Simulation summary

formula & symmetry & system & theory & remark & result \\
\hline
CuF6NiTl2 & P4/mmm & - & HSE03 & not the ground state; doubtful: it relaxed to a cell whose proportions differ from the given one's by over 8% & density of states within about 0.4 eV of the Fermi energy 0.004 states/eV per atom; maximum spin magnetic moment on a single atom 1.812 μB \\
AuZn2Zr & F-43m & neutral hydrogen at an interstitial site, 32-site supercell & DFT (r2SCAN) & - & density of states within about 0.4 eV of the Fermi energy 0.343 states/eV per atom \\
GeInN2Zr4 & P-6m2 & neutral missing nitrogen atom, 32-site supercell & DFT (r2SCAN) & - & density of states within about 0.4 eV of the Fermi energy 0.478 states/eV per atom \\
Ba2CuO3 & Immm & P substituting for Cu, 11.1% P & DFT (r2SCAN) & - & density of states within about 0.4 eV of the Fermi energy 0.163 states/eV per atom \\
titanium(III) sulfide & P-31c & neutral missing titanium atom (site 3 of 3), 40-site supercell & DFT-LDA & - & density of states within about 0.4 eV of the Fermi energy 0.610 states/eV per atom \\
Cu6Ga5Hf3 & C2/m & neutral missing copper atom (6-fold site), 28-site supercell & DFT (r2SCAN) & - & density of states within about 0.4 eV of the Fermi energy 0.344 states/eV per atom \\
As2La2Pt & P63/mmc & tin substitutional on arsenic (6-fold site), 1 out of 12 & hybrid DFT (HSE06) & - & density of states within about 0.4 eV of the Fermi energy 0.227 states/eV per atom \\
MoSi2-type PdTi2 & - & bismuth substitutional on palladium, 1 out of 9 & DFT (PBEsol) & - & density of states within about 0.4 eV of the Fermi energy 0.877 states/eV per atom \\
La6Pd12PtZn4 & Amm2 & middle pair & DFT (PBEsol) & - & density of states within about 0.4 eV of the Fermi energy 0.381 states/eV per atom; defect–defect interaction energy (negative if attractive) 0.511 eV \\
V4InC2Sb & P-6m2 & Ta substituting for V (site 2 of 2), 1 in 16 & r²SCAN-L & - & density of states within about 0.4 eV of the Fermi energy 0.772 states/eV per atom \\
MgAuCu2 & P4/mmm & neutral N interstitial, 32-atom cell & HISS & - & density of states within about 0.4 eV of the Fermi energy 0.239 states/eV per atom \\
CuGa2Ta & P4/mmm & cadmium substitutional on gallium, 1 out of 16 & hybrid DFT (HSE06) & - & density of states within about 0.4 eV of the Fermi energy 0.179 states/eV per atom \\
La2P4PtRh3 & C222 & gold substitutional on rhodium (4-fold site), 1 out of 9 & DFT (r2SCAN) & - & density of states within about 0.4 eV of the Fermi energy 0.388 states/eV per atom \\
La3Ir3Ga2 & P21/m & neutral Ga-on-Ir antisite (8-fold site), 32-atom cell & DFT (r2SCAN) & - & density of states within about 0.4 eV of the Fermi energy 0.620 states/eV per atom \\
Bi2Ni & Pa-3 & (110) surface plane, 4.6 Å slab & r²SCAN+rVV10 & doubtful: the average over energy may be far from the value at the Fermi level itself, and can even change the other way & density of states within about 0.4 eV of the Fermi energy 0.530 states/eV per atom \\
GaPt4Sc5 & P4/mmm & neutral antisite platinum on the scandium sublattice (next to 8 Pt and 6 Sc), 40-site supercell & DFT (PBEsol) & - & density of states within about 0.4 eV of the Fermi energy 0.562 states/eV per atom \\
Al4NbRuTi2 & Pmmm & neutral antisite titanium on the aluminum sublattice (next to 4 Al, 4 Nb and 4 Ti), 32-site supercell & DFT (r2SCAN) & - & density of states within about 0.4 eV of the Fermi energy 0.638 states/eV per atom \\
In2PdY6 & P-62m & neutral native indium interstitial, 27-site supercell & DFT (r2SCAN) & - & density of states within about 0.4 eV of the Fermi energy 0.949 states/eV per atom \\
Cs2TaCl6 & P-3m1 & - & DFT (PBEsol) & - & density of states within about 0.4 eV of the Fermi energy 0.776 states/eV per atom; isotropic shear modulus μ (Hill approximation) 7.13 GPa; Hill-averaged Young's modulus 18.26 GPa; C11 31.34 GPa; C12 10.73 GPa; C13 6.08 GPa \\
B2 MnPd & - & titanium substitutional on manganese, 1 out of 16 & DFT (r2SCAN) & not the ground state & density of states within about 0.4 eV of the Fermi energy 0.489 states/eV per atom; spin polarisation near the Fermi level -27.82 %; total magnetization of the cell 68.57 μB; maximum spin magnetic moment on a single atom 4.281 μB \\
Ta3Nb13 & Amm2 & - & vdW-DF3-opt2 & - & density of states within about 0.4 eV of the Fermi energy 1.442 states/eV per atom \\
ZrTi6N7 & R-3m & F substituting for N (site 1 of 4), 14.3% F & DFT (PBEsol) & - & density of states within about 0.4 eV of the Fermi energy 0.482 states/eV per atom \\
FeGeNi & P-62m & - & HSE12 & - & density of states within about 0.4 eV of the Fermi energy 0.233 states/eV per atom; spin polarisation near the Fermi level -8.67 %; maximum spin magnetic moment on a single atom 3.197 μB \\
Mo3Pb & Pm-3n & - & TM & - & density of states within about 0.4 eV of the Fermi energy 0.641 states/eV per atom \\
Cu3Pt & Fmmm & - & r²SCAN-L & - & density of states within about 0.4 eV of the Fermi energy 0.382 states/eV per atom \\
In2Ga2STe3 & R3m & - & TM & - & density of states within about 0.4 eV of the Fermi energy 0.374 states/eV per atom \\
Ge2MnTe4 & R-3m & tin substitutional on manganese, 1 out of 4 & r²SCAN+rVV10 & - & density of states within about 0.4 eV of the Fermi energy 0.370 states/eV per atom; spin polarisation near the Fermi level 32.44 %; total magnetization of the cell 10.48 μB; maximum spin magnetic moment on a single atom 4.037 μB \\
MnCoNi2 & P4/mmm & - & DFT (PBEsol) & - & density of states within about 0.4 eV of the Fermi energy 1.359 states/eV per atom; isotropic shear modulus μ (Hill approximation) 117.5 GPa; Hill-averaged Young's modulus 296.2 GPa; C11 282.4 GPa; C12 171.9 GPa; C13 151.1 GPa \\
MgZr2In & P4/mmm & - & r²SCAN+SOC & - & density of states within about 0.4 eV of the Fermi energy 0.780 states/eV per atom \\
GeSi7 & R-3m & N substituting for Ge, under +0.8% of biaxial strain in the (0001) plane ({111} on the underlying cubic axes), 1 in 4 & revTPSS & - & density of states within about 0.4 eV of the Fermi energy 0.434 states/eV per atom \\
Ag2In & P-62m & aluminum substitutional on indium (site 1 of 2), 1 out of 9 & DFT (r2SCAN) & doubtful: the k-mesh, or the interpolation on it, may be too coarse & density of states within about 0.4 eV of the Fermi energy 0.284 states/eV per atom \\
C3SiV4 & P63/mmc & tantalum substitutional on vanadium (6-fold site), doped with 4.17% tantalum & DFT (r2SCAN) & - & density of states within about 0.4 eV of the Fermi energy 0.604 states/eV per atom \\